With optB88-vdW, we obtain for LaZrAs2 (R-3m) a computed bandgap of 0.0 eV.
With HSE06 hybrid DFT, we obtain for Hf3Rh6Zn2Ga (Immm) a computed bandgap of 0.0 eV.
With r²SCAN+D4, we obtain for AgAl2Se3I (Cm) (on the lattice of AgAl2S3I) a computed bandgap of 2.1 eV.
With r²SCAN+rVV10+SOC, we obtain for Zr2MoPt (Fm-3m) a computed bandgap of 0.0 eV.
With DFT (PBEsol), we obtain for PbTi4O9 (C2) a computed bandgap of 2.8 eV.
With HSE06 hybrid DFT, we obtain for YTi2N3 (I4/mmm) (at 1.5 GPa) a computed bandgap of 0.0 eV.
With DFT (PBEsol), we obtain for InGa2Sb3 (C2/m) a computed bandgap of 0.0 eV.
With HSE06 hybrid DFT, we obtain for SrAl (P6_3/mmc) a computed bandgap of 0.0 eV.
Calculations on Ni2Ga2Sn (P-3m1) ((0001) plane strained biaxially by -1.5%) with DFT (PBEsol) yield a computed bandgap of 0.0 eV.
Calculations on InAl3P3Sb (P3m1) (in the GaAl3P3Sb lattice) with HSE06 hybrid DFT yield a computed bandgap of 0.9 eV.
With N12-SX, we obtain for VInAsF6 (P3) (in the VInSbF6 lattice) a computed bandgap of 2.6 eV.
Calculations on VAu4 (I4/mmm) (+3% (001) biaxial strain, out-of-plane dimension fixed) with LDA (VWN) yield a computed bandgap of 0.0 eV.